DFT results

An O atom (bonded to 3 In and 1 Zn; 3.60 Å from the defect) at interstitial H (charge +1; as a hydroxyl; nearest metals In at 2.5 Å, In at 2.6 Å, In at 2.7 Å, In at 2.9 Å and In at 3.1 Å) in amorphous In-Ga-Zn oxide (In:Ga:Zn = 10:1:1) was studied in LAK on r²SCAN geometries (remark: such values missed their lab check; a learned potential made the glass; includes a lasting rearrangement of the glass), where its quadrupole coupling C_Q of ¹⁷O equals 2.02 MHz.
Substitutional As paired with a vacancy in Si (silicon) (charge 0, spin 1/2, about Cs symmetry, nucleus: Si with 3 Si at 2.34 Å, with the most spin) was studied in DD-PBE0 on HSE06 geometries, where its net spin on the atom (in its Voronoi cell) equals 0.487 electrons.